Computed values

hydroxylated monoclinic HfO2(-111), with 2.3 terminal OH, 2.3 bridging OH and 2.3 H2O per nm², etch step *Hf + *OH + HF(g) + NH3(g) → *Hf-F + H2O(g) + NH3(g) (HF turning OH into H2O, with NH3 as the proton's relay), 1.31 nm² cell by r2SCAN+rVV10 (remark: the saddle covers only a later part of the step) => QTAIM charge of the reacting O atom in the transition state -1.28 e, QTAIM charge of the reacting F atom in the transition state -0.78 e, QTAIM charge of the reacting N atom in the transition state -1.15 e